Sn on Ga's site next to a vacancy of O in InGaZnO4 in P2/m (with its cations ordered, on the O site with 1 Ga + 3 In neighbours at a mean 2.15 Å, net spin 0 μB at charge +3 and 1 μB at charge +2, in a metastable form at charge +2) was studied in DD-r²SCAN (remark: one charge is never the lowest (negative U); the pair isn't bound at some charges; one vibration describes it poorly; from an extrapolated curve; such barriers missed their lab check, and real ones can be far lower), where its classical electron-capture energy barrier from the crossing of the configuration-coordinate curves, initial charge +3 equals 0.13 eV, its Marcus barrier for conduction-band electron capture by the +3 charge state equals 0.04 eV and its hole capture barrier from Marcus theory (initial charge state +2) equals 0.07 eV. The reaction hexyne → C6H10* (in which its C bonds to the surface's O; hexyne = 3-hexyne) on hydroxylated m-ZrO₂(1̄11) with 4.5 bridging OH/nm² (1.33 nm² cell, gas at 10 Pa) was studied in transition-state theory on ωB97M-V//r²SCAN+rVV10 (remark: r2SCAN+rVV10 missed its lab check on sticking probabilities; the product can fall back, so it assumes a further step that takes 1 s; with estimated vibrations), where its log10 of the net rate per site in s⁻¹ at 150 °C, for this reaction in the absence of competing ones equals -11.2, its log10 of the net rate per site in s⁻¹ at 250 °C, for this reaction in the absence of competing ones equals -11.9, its log10 of the net rate per site in s⁻¹ at 350 °C, for this reaction in the absence of competing ones equals -12.4 and its log10 of the net rate per site in s⁻¹ at 450 °C, for this reaction in the absence of competing ones equals -12.8. gaseous W(CO)3(NH3) (name: amminetricarbonyltungsten) was studied in ωB97M-V without VV10//ωB97X-D3(BJ), where its electric dipole moment equals 10.68 D. Within r²SCAN+rVV10, the reaction Hf-O + H2O → Hf-OH + H-O of one molecule with one Hf-O bond in HfAl₂O₅ glass (at one 2.23 Å bond picked as typical, with the attacked Hf bonded to 5 O, and the leaving O to 1 Al and 2 Hf at angles of 100° and 140° to the bond) (remark: a learned potential made the glass; the molecule falls apart with no barrier) is found to have a calculated E_g(Γ) of the product cell of 4.45 eV. Within harmonic transition-state theory on r²SCAN+rVV10//rev-vdW-DF2, the reaction NH3* → NH2* + H* on Ru(0001) precovered with 2.0 tmm per nm² (1.02 nm² cell, tmm: trimethylenemethane) (remark: the same calculation in rev-vdW-DF2 missed its lab check on clean surfaces' barriers) is found to have a log10(k_1/s⁻¹), forward step, T = 200 °C of 2.8, a log10(k_1/s⁻¹), forward step, T = 300 °C of 4.5, a log10(k_1/s⁻¹), forward step, T = 400 °C of 5.7 and a log10 of the reverse rate coefficient in s⁻¹ per surface site at 300 °C, for unit coverages of the reacting species of -0.3. PH₃_ad → PH₂_ad + H_ad on RhSi(011) (MnP-type, Si-terminated, axes b < a < c) was studied in harmonic transition-state theory on rev-vdW-DF2 (remark: this method missed its lab check on barriers; the barrier may be too low, as DFT didn't follow the whole path), where its log10(k_1/s⁻¹), forward step, T = 200 °C equals 9.2, its log10(k_1/s⁻¹), forward step, T = 300 °C equals 9.8, its log10(k_1/s⁻¹), forward step, T = 400 °C equals 10.2, its log10 of the reverse rate coefficient in s⁻¹ per surface site at 300 °C, for unit coverages of the reacting species equals 7.1 and its log10 γ at 300 °C, γ = reaction probability per gas-surface collision equals 0.0. An interstitial tungsten atom (Wᵢ) in zircon-type hafnium silicate (with the pure elements as reservoirs) was studied in HSE06 (remark: a lower state may be missing; a hybrid suits this metal reservoir poorly; not checked against measurements), where its charge-state 0 formation energy (E_F at the VB maximum) equals 9.80 eV, its charge-state -1 formation energy (E_F at the VB maximum) equals 15.16 eV, its charge-state -2 formation energy (E_F at the VB maximum) equals 20.68 eV and its charge-state -4 formation energy (E_F at the VB maximum) equals 33.06 eV. Within r²SCAN+rVV10//rev-vdW-DF2, the reaction ring-C5* → CCCCC* on Rh(211) (ring-C5: a ring of bare carbon atoms) (remark: not checked against measurements; the surface itself rearranges; the slab's lower magnetic state isn't used) is found to have a ΔE of reaction with adsorbates at infinite separation of -1.69 eV. Within HSE06 ΔSCF, an O atom (bonded to 1 Al at 1.74 Å and 2 In at 2.00 to 2.14 Å; 2.2 Å into the amorphous In3GaZn2O8 from the interface) in a stack of Al₂O₃ on In₃GaZn₂O₈ (both amorphous) (remark: atoms' shifts narrowly missed their lab check; one small model of the interface) is found to have an O 1s binding energy shift relative to the average inside the amorphous In₃GaZn₂O₈ of -0.29 eV. Phosphorus incorporated on the titanium sublattice (P_Ti) in tetragonal lead titanate was studied in r2SCAN, where its QTAIM charge of the P atom with the defect in the +1 charge state equals 3.86 e and its QTAIM charge of the P atom with the defect in the -1 charge state equals 2.39 e. the *Al(N(CH₃)₂)2 + *Ti(CH₃)Cl₃ → *Al(N(CH₃)₂)2Cl + *Ti(CH₃)Cl₂ step over the Al-terminated γ-TiAl (110) facet was studied in rev-vdW-DF2 (remark: this method missed its lab check; close to its periodic image, so may depend on the cell's size; a lower minimum lies just before the saddle), where its barrier height from the separately adsorbed reactants equals 0.54 eV. Within HSE06 on r²SCAN geometries, a Zn atom (bonded to 5 O at 1.99 to 2.20 Å) in amorphous phase of In-Ga-Zn-O with 2:1:3 cation stoichiometry (defect-free, quenched sample 2) (remark: such values missed their lab check; a learned potential made the glass) is found to have an electric quadrupole interaction constant C_Q(⁶⁷Zn) of 16.5 MHz. Within ωB97M-V//ωB97X-D3(BJ), removal of a neutral NH₃ fragment from CuCl(NH₃)⁺ in vacuum to leave CuCl⁺ (remark: not checked against measurements; the double hybrid and the other functionals disagree) is found to have a dissociation energy at 0 K of 2.87 eV. The band of the C-C stretch of CH3 bonded to C (mixed with the skeletal bend at Zn bonded to C and two O; one mode per cell) at the reacting site after the step O-H* + ZnEt2 → O-ZnEt* + C2H6 on hydroxylated m-HfO₂(1̄11) surface (OH coverage: 2.3 nm⁻² terminal, 2.3 nm⁻² bridging) (1.3 nm² cell) was studied in rev-vdW-DF2 (remark: such values missed their lab check in r2SCAN+rVV10; the product may have lower forms), where its harmonic vibrational frequency equals 979 cm-1. Within r²SCAN ΔSCF, an O atom (bonded to 2 Zr at 2.05 to 2.10 Å and 1 Hf at 2.10 Å; 2.9 Å from the defect's centre; 3.6 Å into the orthorhombic Hf0.5Zr0.5O2 from the electrode's outer plane that the polarization points away from) at an O vacancy (1.3 Å outside the electrode's outer plane that the polarization points away from) in a stack of TiN(111)/o-Hf₀.₅Zr₀.₅O₂/TiN(111) capacitor with 5.6 excess O atoms/nm² (remark: atoms' shifts narrowly missed their lab check; one small model of the interface; the oxide has a head-to-head domain wall) is found to have an O 1s BE shift vs. the same atom without the defect of -0.12 eV. Within r2SCAN, heavily doped InGaZnO₄ (R3m) in which 1.4×10²¹ aluminum atoms per cm³ replace 11.1% of the zinc atoms (crystal with Ga and Zn in separate layers, periodic array of neutral dopants, at the undoped r2SCAN lattice, no spin-orbit coupling) (remark: not checked against measurements) is found to have an electron–dopant coupling strength (RMS matrix element × cell volume, Δk = 0.73 Å⁻¹, 1.51 eV from the CB edge) of 7 eV Å³.